DFT results

| Compound | Case | Method | Remark | Result |
|---|---|---|---|---|
| a-InGaO (In:Ga = 1:5) | Ga atom (bonded to 4 O; 1.38 Å from the defect) at an O vacancy (charge +2; the missing O was bonded to 3 Ga; nearest metals Ga at 1.4 Å, Ga at 2.2 Å, Ga at 2.4 Å, Ga at 3.4 Å and Ga at 3.5 Å) | HSE06 on r²SCAN geometries | such values missed their lab check; a learned potential made the glass; the structure isn't a minimum in HSE06; includes a lasting rearrangement of the glass | NQCC C_Q for Ga-71 -15.0 MHz |
| a-GaZnO (Ga:Zn = 5:1) | Ga atom (neighbours O at 1.84, 1.84 and 1.94 Å; H at 1.54 Å; nearest metal Ga at 2.96 Å; 1.54 Å from the defect) at an O vacancy holding one H (charge -1; as H on metal; the missing O was bonded to 3 Ga; nearest metals Ga at 1.8 Å, Ga at 1.8 Å, Ga at 1.9 Å, Zn at 3.6 Å and Ga at 3.6 Å) | DFT-r2SCAN | such values missed their lab check; a learned potential made the glass; metals trap two of the electrons | NQCC C_Q for Ga-71 -32.1 MHz; η (EFG) 0.66 |
| a-InGaO (In:Ga = 1:2) | Ga atom (bonded to 4 O; to 5 O without the defect; 3.70 Å from the defect) at interstitial H (charge +1; as a hydroxyl; nearest metals Ga at 2.4 Å, In at 2.6 Å, In at 2.7 Å, In at 2.9 Å and Ga at 3.1 Å) | DFT-r2SCAN | such values missed their lab check; a learned potential made the glass | NQCC C_Q for Ga-71 -12.7 MHz; η (EFG) 0.78 |
| a-GaZnO (Ga:Zn = 2:1) | Ga atom (bonded to 4 O; 2.43 Å from the defect) at interstitial H (charge -1; as a hydroxyl; nearest metals Zn at 2.4 Å, Ga at 2.4 Å, Ga at 2.4 Å, Zn at 2.5 Å and Ga at 2.6 Å) | DFT-r2SCAN | such values missed their lab check; a learned potential made the glass; metals trap two of the electrons; includes a lasting rearrangement of the glass | NQCC C_Q for Ga-71 12.3 MHz; η (EFG) 0.69 |